First-principles data

[r2SCAN+rVV10] Y impurity replacing Hf at the 180° DW on (110) in the polar o-phase (Pca2_1) of HfO2, with the tetragonal pattern reversed and the polar layers in register, charge -1, defect at (0, 0, 0) of the non-polar parent's cell, one defect per 73 Å² of wall: min. Y bond length (most stable DW site) = 2.17 angstrom, Bader charge of Y at its most stable site at the domain wall = 2.24 e, smallest Y bond length, lower-energy domain = 2.15 angstrom, Bader charge on Y in the energetically favored domain = 2.24 e